Crystal	Space group	Case	Method	Remark	Result
Li2HfPt3Be12	Imm2	-	PBEsol	-	total magnetic moment per atom 0.0 μ_B/atom
copper antimony ditelluride (CuSbTe2)	P3m1	-	r²SCAN+rVV10	with spin-orbit coupling	E_compound − E_competing phases 42 meV per atom
CrB2	P63/mmc	(10-11) surface, no spin	r2SCAN	-	E_surf 3.0 J/m²
NaWN2	R-3m	-	r²SCAN, for the best-conducting or the mean polarisation	above a zero of ε1 at 1.78 eV that is too damped to count	ħω_p of the lowest plasmon (most conductive polarisation or polarisation average) 13.06 eV
Rb3TlRe4Te10	R3	-	r²SCAN+rVV10	-	E_compound − E_competing phases 23 meV per atom
Ta9W	P4/mmm	-	r2SCAN	-	theoretical density 16.91 g/cm3; E_compound − E_competing phases 13 meV per atom; cohesive energy of the solid 7.98 eV per atom; N(E_F) 1.16 per eV per atom
NiTaO4	I4_1md	-	r²SCAN+U	-	bulk modulus K 190 GPa
CrRhF6	R32	-	r²SCAN+U	-	calculated E_g (direct) 1.91 eV; calculated band gap in the presence of spin-orbit coupling 1.78 eV
LaLuO3	Pnma	-	a photodiode's simulation (drift-diffusion, with HSE06's gap and AMSET on r²SCAN's bands)	-	photodiode 3 dB bandwidth 0.34 GHz; bandwidth-efficiency product 0.34 GHz; J_sat 122.4 A/cm²; quantum efficiency at a wavelength of 193 nm 100 %
Hf4Zr6Rh9AuSn2Bi8	P-4	temperature: 300	derived from AMSET without the carriers' screening of phonons (r²SCAN's bands fitted to HSE06's, with spin-orbit coupling), and from the phonons' Boltzmann equation (r²SCAN)	-	peak n-type ZT at 900 K with the lattice thermal conductivity scaled from 300 K 1.03
potassium orthovanadate (K3VO4)	P2_13	(111) surface	r²SCAN+rVV10	may be polar	E_surf 0.5 J/m²
BeAl3As3Se	Pmn21	-	HSEsol	-	clamped-ion dielectric permittivity ε(∞) 7.67; lowest optical phonon frequency ω_opt(Γ) 77 cm-1; highest Γ-point phonon frequency including LO–TO splitting 543 cm-1